DFT results

formula  space group  system  theory  remark  highest phonon wavenumber at q = 0 (without LO–TO splitting) [cm-1]
HfCuPd3Zn  R3m  -  PET-OMat-S (machine-learned potential)  without LO-TO splitting  342
ZrGaTl2  I4/mmm  -  PBEsol  without LO-TO splitting  166
tetragonal Ga$_{3}$PAs$_{2}$  I$\bar{4}$m2, no. 119  -  PBEsol  without LO-TO splitting  347
Cd3HgTe4  Pmm2  -  LDA  without LO-TO splitting  163
monoclinic ordered In$_{0.5}$Al$_{0.5}$Cl$_{3}$  C2, no. 5  +1% biaxial (001) strain at constant perpendicular cell length  PET-MAD-S 1.6+D3(BJ) (machine-learned potential)  without LO-TO splitting  369
KCuSe  Cmcm  -  r²SCAN  without LO-TO splitting  328
Sc4AlC2Sb  P-6m2  -  PBEsol  without LO-TO splitting  541
Mg5CdS2Se4  P1  -  PBEsol  without LO-TO splitting  330
Sr2HfS4  I4/mmm  on the lattice of Ba2HfS4  PBEsol  without LO-TO splitting  377
stannite copper cadmium tin selenide  -  -  PBEsol  without LO-TO splitting  225
monoclinic ordered K$_{0.5}$Na$_{0.5}$NbO$_{3}$  Pm, no. 6  biaxial ε$_{∥}$ = -1.5%, (001) plane  r²SCAN  without LO-TO splitting  879
Ba2MgS2Cl2  I4/mmm  -  PBEsol  without LO-TO splitting  389
Ta2W  I4/mmm  -  PBEsol  without LO-TO splitting  176
trigonal BaLaPd$_{2}$P$_{2}$  P$\bar{3}$m1, no. 164  -  HSE06  without LO-TO splitting  264
Mg3Hg2Te5  R3m  at 4 GPa  HSE06  without LO-TO splitting  300
Sc2YGaN4  C2/m  -  HSE06  without LO-TO splitting  659
tetragonal ordered Hg$_{0.5}$Zn$_{0.5}$S  I$\bar{4}$2d, no. 122  under 4.5 GPa  HSE06  without LO-TO splitting  346
cubic NiGaP  F$\bar{4}$3m, no. 216  in the NiAlP lattice  LDA  without LO-TO splitting  262
rhombohedral ordered In$_{0.6}$Al$_{0.4}$P$_{0.4}$As$_{0.6}$  R3m, no. 160  biaxial ε$_{∥}$ = -0.5%, (0001) plane  PET-OMat-S+D3(BJ) (machine-learned potential)  without LO-TO splitting  438
BaGa  R-3m  +3% uniaxial strain along [11-20]  PET-OMat-S (machine-learned potential)  without LO-TO splitting  189
cubic VRh  Pm$\bar{3}$m, no. 221  in the VCo lattice  LDA  without LO-TO splitting  172
CsAg2Cl3  Immm  on the lattice of RbAg2Cl3  PBEsol  without LO-TO splitting  245
hexagonal GaB$_{2}$  P6/mmm, no. 191  in the AlB$_{2}$ lattice  PBEsol  without LO-TO splitting  963
alpha-tin(II) sulfide  -  biaxial ε$_{∥}$ = -2%, (100) plane  PBEsol  doubtful: it relaxed to a cell whose proportions differ from the given one's by over 8%; without LO-TO splitting  270